Calculated properties

[PBE] GaAlBN3 (#156), at 3 GPa: electron effective mass m* = 0.38 m_e
[PBE] SnSi3 (#115), +2% biaxial strain in the (110) plane, other dimensions held (remark: doubtful: the gap is so narrow that the bands may be inverted): electron effective mass m* = 0.27 m_e